[r2SCAN+rVV10] amorphous SiO2 (1.4 free OH per nm²), ligand transfer O* + CCl4 → O-CCl3* + Cl*, which hands Cl to a top Si atom (originally bonded to 4 O), 1.45 nm² cell (remark: one patch of a glass that a learned potential made; the saddle may be that of another motion; the site is in a strained three-membered ring; the surface is metastable, as it has a lower form): zero-point correction to the activation barrier (from the adsorbed state) = 0.02 eV, zero-point correction to the transition-state energy (relative to the separated reactants) = 0.04 eV
[r2SCAN+rVV10] Si(111), with one H on each top Si atom, etch step (*Si)SiCl3 + Cl(g) → *Si• + SiCl4(g) (Cl• breaking the last Si-Si back bond; once the site has reacted with 2 HCl), 1.15 nm² cell (remark: its electronic state is in doubt): zero-point correction to the activation barrier (from the adsorbed state) = 0.00 eV